Simulation summary

compound; space group; case; theory; remark; result
ordered W₀.₂₅Mo₀.₇₅S₁.₅Te₀.₅; P6̄m2; substitutional iron on the molybdenum site (next to 6 S), substituted fraction x = 1/9; HISS; doubtful: the moment doesn't fit the electron count, so bands are partly filled on this k-mesh; "computed electronic gap between occupied and empty levels 0.000 eV; total spin magnetic moment of the cell 1.778 Bohr magnetons; maximum local spin moment 3.782 Bohr magnetons"
PbSn2Te3; Immm; neutral Te vacancy (site 1 of 2), 30-atom cell; HSE06; -; computed electronic gap between occupied and empty levels 0.000 eV